gaseous CH3CO (name: acetyl radical) was studied in B2GP-PLYP-D3(BJ)//ωB97X-D3(BJ) (remark: not checked against measurements), where its first vertical ionization energy equals 8.37 eV and its anion vertical electron detachment energy (VEDE) equals 0.58 eV.

Within B2GP-PLYP-D3(BJ)//ωB97X-D3(BJ), gaseous Bi(NMe2)3 (name: tris(dimethylamido)bismuth) (remark: not checked against measurements) is found to have a first vertical ionization energy of 7.22 eV, an adiabatic ionization energy of 6.85 eV, an AEA of 0.11 eV and an anion vertical electron detachment energy (VEDE) of 1.51 eV.

gaseous WF(NH2) (name: amidofluorotungsten) was studied in CCSD(T)//ωB97X-D3(BJ) (remark: not checked against measurements; a ground state's spin is unsure), where its first vertical ionization energy equals 7.57 eV, its adiabatic ionization energy equals 7.47 eV, its vertical EA equals 0.31 eV and its AEA equals 0.95 eV.

gaseous VOF3 (name: trifluorooxovanadium) was studied in B2GP-PLYP-D3(BJ)//ωB97X-D3(BJ) (remark: not checked against measurements), where its first vertical ionization energy equals 14.45 eV, its adiabatic ionization energy equals 13.46 eV, its vertical EA equals 1.35 eV, its AEA equals 2.34 eV and its anion vertical electron detachment energy (VEDE) equals 2.81 eV.